First-principles data

At the rMGGAC level, CrAu3 (space group Pm-3m) shows a net magnetic moment μ of 1.17 μB/atom. According to r²SCAN, monoclinic Re3S3SeTe2 (space group Cm, No. 8) has a net magnetic moment μ of 0.11 μB/atom. According to HSE06, B2 NiMn (space group Pm-3m) (+1.5% uniaxial strain along [001]) has a net magnetic moment μ of 2.50 μB/atom. According to HSE06, rhombohedral Mn3Ge4S3Se4 (space group R3m, No. 160) (remark: not the ground state) has a net magnetic moment μ of 1.07 μB/atom.